DFT results

Within optB88-vdW//rev-vdW-DF2, the reaction Mo(N(CH3)2)4(g) + 8 H2O(g) → Mo(s) + 8 CO(g) + 20 H2(g) + 2 N2(g) (remark: this method missed its lab check, putting depositions too far uphill) is found to have a reaction energy without zero-point or thermal corrections of 15.31 eV, a thermodynamic driving force as ΔG of reaction at 200 °C, each gas at 1 bar of -1.94 eV, a thermodynamic driving force as ΔG of reaction at 300 °C, each gas at 1 bar of -4.64 eV and a thermodynamic driving force as ΔG of reaction at 400 °C, each gas at 1 bar of -7.38 eV.